Simulation summary

Within r2SCAN, AuB24Co35Y12 (Cmmm, No. 65) is found to have an energy of formation of -0.4 eV per atom.